{"compound": "Si–N bond scission by aqueous HF/HCl in the SiN_x model cluster Si(NHSiH3)2(OH)-NHSiH3", "system": "1 M pre-complexed etchant, +3 explicit H2O, associative route", "method": "ωB97M-V/SMD//B3LYP-D4", "remark": "this method missed its lab check", "Gibbs free energy of the second intermediate (adduct) relative to the separated reactants at 25 °C [kJ/mol]": -13.8, "Gibbs energy ΔG at 25 °C of the third intermediate (an adduct) referenced to infinitely separated reactants [kJ/mol]": -38.8}
{"compound": "ordered Mg0.5Zn0.5Se", "space_group": "P-4m2", "system": "interstitial B (B_{i}), ordered alloy", "method": "HSE06", "remark": "a lower state may be missing; the host's gap may be too narrow; this method missed its lab check", "(3+/+) defect level above the top of the valence band [eV]": 1.13, "(3+/+) defect level below the bottom of the conduction band [eV]": 1.81}
{"compound": "single tantalum atom supported on bare α-Al2O3(0001)", "method": "r²SCAN+rVV10", "shortest distance to an O atom at the most stable adsorption site [Å]": 2.08, "Δz from the clean surface's topmost atom, at the most stable binding site [Å]": 1.36, "Bader partial charge at the energetically preferred site [e]": 0.73, "magnitude of the Hirshfeld atomic spin population N↑ − N↓ of the adatom at the minimum-energy site [μ_B]": 1.33}
{"compound": "indium zinc oxide (amorphous, 1 In per 3 Zn)", "system": "nearest metal to an H on metal at an O vacancy holding one H (charge +1)", "method": "r²SCAN ΔSCF", "remark": "not checked against measurements; a learned potential made the glass; without the cell's charged background, about 0.2 eV higher per unit of positive charge; some sites aren't minima in HSE06; some sites include a lasting rearrangement of the glass", "average Zn 2p binding energy shift for 20 sites occupied by Zn, with respect to the Zn average in the defect-free film [eV]": 0.38, "lowest Zn 2p binding energy shift among 20 Zn sites with respect to the Zn average in the defect-free film [eV]": 0.09, "Zn 2p BE shift vs. the defect-free film's Zn mean (highest of 20 sites occupied by Zn) [eV]": 1.03}
{"compound": "bixbyite indium sesquioxide", "system": "Se-on-O substitution (SeO), total magnetization (μB): 1 for q = +1, 0 for q = 0", "method": "r²SCAN", "remark": "one charge is never the lowest (negative U); such values missed their lab check", "Franck–Condon shift dFC in charge state +1, from the geometry of charge state 0 [eV]": 0.69, "Huang–Rhys factor S for relaxation in charge state +1 from the geometry of charge state 0": 28, "ħω_eff, charge state q = +1, along the +1/0 configuration coordinate [meV]": 19, "Franck–Condon shift dFC in charge state 0, from the geometry of charge state +1 [eV]": 1.02, "Huang–Rhys factor S for relaxation in charge state 0 from the geometry of charge state +1": 38, "ħω_eff, charge state q = 0, along the +1/0 configuration coordinate [meV]": 23}
{"compound": "wurtzite GaN", "space_group": "P63mc", "system": "Fe on Ga's site next to P on N's site, charge -1, spin 2, about Cs symmetry, nucleus: Ga with 4 N at 1.90 to 1.96 Å, 3.27 Å from the atom with the most spin, mean of 2 alike", "method": "PBEsol on HSE06 geometries", "⁶⁹Ga quadrupolar coupling constant CQ [MHz]": -14.8, "spin-up minus spin-down electron count in the atom's Voronoi cell [electrons]": 0.008}
{"compound": "niobium disilicide", "space_group": "P6_222", "system": "C40-type, sheared along [-12-10] on the (0001) plane, remaining stresses relaxed to zero", "method": "r²SCAN", "separation of the neighboring silicon atoms pulled apart most when sheared to 0% strain [Å]": 2.557, "separation of the neighboring silicon atoms pulled apart most when sheared to 1.4% strain [Å]": 2.568, "separation of the neighboring silicon atoms pulled apart most when sheared to 3.5% strain [Å]": 2.584, "separation of the neighboring silicon atoms pulled apart most when sheared to 7% strain [Å]": 2.616, "separation of the neighboring silicon atoms pulled apart most when sheared to 10.5% strain [Å]": 2.655, "separation of the neighboring silicon atoms pulled apart most when sheared to 14% strain [Å]": 2.703}
{"compound": "iridium monosilicide", "space_group": "Pnma", "system": "Cl bound to the Si vacancy, Cl coordinated by 6 Ir and 2 Si, vacancy formation energy included, Cl referenced to Cl2 gas and removed Si to elemental Si", "method": "r²SCAN+rVV10 on rescaled r²SCAN geometries", "remark": "not checked against measurements", "heat of solution without zero-point correction [eV]": 3.64, "E_sol incl. r2SCAN ZPE [eV]": 3.66}
{"compound": "reaction AlH3(N(CH3)3)* → AlH2(N(CH3)3)* + H* on Al/Rh-terminated RhAl(110) precovered with 15.8 Rh per nm²", "system": "cell cross-section 1.01 nm^2", "method": "r²SCAN+rVV10//rev-vdW-DF2", "remark": "the same calculation in rev-vdW-DF2 missed its lab check on clean surfaces' barriers", "transition-state energy referenced to the vapour-phase reactant [eV]": -4.23}
{"compound": "diamond-cubic germanium", "system": "interstitial Co (Co_{i}), at the measured lattice, charge +1, spin 1, about Td symmetry, nucleus: Ge with 4 Ge at 2.44 to 2.45 Å, 4.98 Å from the atom with the most spin, mean of 4 alike", "method": "HSE06", "spin-up minus spin-down electron count in the atom's Voronoi cell [electrons]": -0.002, "net s-electron spin within the atom's projector augmented-wave sphere [electrons]": -0.001, "local p-channel spin population (PAW-sphere projection) [electrons]": -0.001}
{"compound": "SiI4 adsorbed on the Co/Si-terminated CoSi2(110) surface", "method": "rev-vdW-DF2", "remark": "this method missed its lab check", "energy of adsorption (negative = exothermic) [eV]": -1.26, "formation energy relative to HI(g), SiH4(g) and H2(g) [eV]": -3.93}
{"compound": "cubic indium monophosphide", "space_group": "F-43m", "system": "Ga-on-P substitution (GaP), charge +3, spin 1/2, about Cs symmetry, nucleus: In with 4 P at 2.53 to 2.63 Å, 3.66 Å from the atom with the most spin, mean of 2 alike", "method": "PBEsol on HSE06 geometries", "remark": "this charge is never the stable one", "spin-up minus spin-down electron count in the atom's Voronoi cell [electrons]": 0.004}